Computed values

RbSb2Br7 (No. 2) | r²SCAN+rVV10 | distance between the nearest antimony and bromine atoms: 2.55 Å | distance between the nearest rubidium and bromine atoms: 3.54 Å
Sr3Ag2O5 (No. 71) | r²SCAN | mean net atomic charge of Ag from Bader analysis: 0.77 e | mean net atomic charge of Sr from Bader analysis: 1.58 e | mean net atomic charge of O from Bader analysis: -1.26 e
SrAuScSe3 (No. 11) | r²SCAN | calculated smallest direct band-gap energy Eg,dir: 0.05 eV | calculated fundamental gap including spin–orbit effects: 0.00 eV
La6TaO12 (R-3) | r²SCAN | saturation magnetic polarisation Js: 0.038 T | spin polarisation P(EF): -99 %